First-principles data

Formula; Space group; System; Theory; Remark; Result
Th2Pd2In; P4/mbm, no. 127; (100) surface plane, 11.7 Å thick film; PBEsol; -; electron work function 3.2 eV
tantalum tetrachloride; C2/m, no. 12; neutral vacant Cl site (Va(Cl)) (site 3 of 3), 40-site supercell; r2SCAN+D3(BJ); -; "total spin magnetic moment of the cell 1 Bohr magnetons; largest on-site spin moment 0.307 Bohr magnetons"
ScCuSe2; P3m1, no. 156; (11-20) surface plane, 7.8 Å thick film; HISS; -; calculated E_gap 2.7 eV
wurtzite zinc selenide; P63mc, no. 186; Cr dopant on a Zn site (Cr(Zn)), substituted fraction x = 1/18; r²SCAN; -; "total spin magnetic moment of the cell 4 Bohr magnetons; largest on-site spin moment 3.627 Bohr magnetons"
AgCrO3F; C2/m; N substituting for O (1-fold site), 16.7% N; r2SCAN+D3(BJ); -; "total spin magnetic moment of the cell 1 Bohr magnetons; largest on-site spin moment 0.357 Bohr magnetons"
MgLaCoAl2; P4/mmm, no. 123; neutral vacant Al site (Va(Al)), 30-atom simulation cell, with respect to the elemental phases; PBEsol; -; E_f 2.8 eV
TaW3S4Se4; Cm, no. 8; Cl dopant on a Se site (Cl(Se)) (site 4 of 4), substituted fraction x = 1/8; r2SCAN+D3(BJ); -; N(E) within ~0.4 eV of EF 0.169 states/eV per atom
Ni2CuSn4; R-3m, no. 166; (10-11) surface plane, 7.1 Å thick film; HSE06; -; electron work function 4.4 eV
ScTi2InC; P2/m, no. 10; Mg dopant on a Sc site (Mg(Sc)), substituted fraction x = 1/6; HSE06; -; N(E) within ~0.4 eV of EF 0.461 states/eV per atom
La2AuZnSi2; P-6m2, no. 187; K dopant on a La site (K(La)), substituted fraction x = 1/8; PET-MAD-S 1.6 (machine-learned potential); -; substitutional energy 2.2 eV
CrCdO6I; P312, no. 149; (11-20) surface plane, 5.1 Å thick film; HSE06; not the ground state; EA 4.7 eV
In6N5As; P31m, no. 157; neutral vacant In site (Va(In)) (site 3 of 3), 36-atom simulation cell, with respect to the elemental phases; r²SCAN; -; E_f 3.9 eV
La2InGe; Amm2, no. 38; -; r2SCAN+SOC; -; "N(E) within ~0.2 eV of EF 0.939 states/eV per atom; average band velocity magnitude at EF 2.374 10⁵ m/s"
Cu2In2Sb; C2/m, no. 12; Pt dopant on a Cu site (Pt(Cu)), substituted fraction x = 1/12; PBEsol; doubtful: it relaxed to a cell whose proportions differ from the given one's by over 8%; N(E) within ~0.4 eV of EF 0.388 states/eV per atom
HfZrO; P21/c, no. 14; vanadium dopant on a Zr site, substituted fraction x = 1/8; HSE06; -; N(E) within ~0.4 eV of EF 0.269 states/eV per atom
MgPd2Cu; -; (110) surface slab, thickness ≈ 11 Å; OFR2; -; electron work function 4.3 eV
Mn2Cr3AlSe8; R-3m, no. 166; neutral antisite Al on the Cr sublattice (Al(Cr)), 28-atom simulation cell, with respect to the elemental phases; HSE06; doubtful: it includes the strain energy of another functional's geometry; E_f -0.2 eV
BaCuBSe3; C2/m; (100) surface, 10.3 Å film; rev-vdW-DF2; doubtful: the cells may differ in a second way, such as a distortion that only some of them made, so their differences needn't come from the stated change; calculated E_gap 0.8 eV
Ga6Se5S; Cm, no. 8; two-dimensional structure, 1-layer; rVV10; doubtful; EA 4.3 eV
NiV2Se4; C2/m, no. 12; -; HSE06; -; N(E) within ~0.2 eV of EF 0.368 states/eV per atom
Ru4Rh3Co5; P3m1; Pd substituting for Ru (site 1 of 4), 8.33% Pd; HSE06; -; "N(E) within ~0.4 eV of EF 0.565 states/eV per atom; spin polarization around the Fermi energy -8.28 %; total spin magnetic moment of the cell 43.41 Bohr magnetons; largest on-site spin moment 2.343 Bohr magnetons"
Pd4AuIn; C2/m, no. 12; (010) surface plane, 3.9 Å thick film; HSE06; -; calculated E_gap 0.0 eV
MgZn2Al2; I4/mmm, no. 139; (100) surface plane, 5.8 Å thick film; HSE06; doubtful; N(E) within ~0.2 eV of EF 0.392 states/eV per atom
Mg4ZnCdO6; C2; -; r²SCAN; -; electron effective mass 0.30 mₑ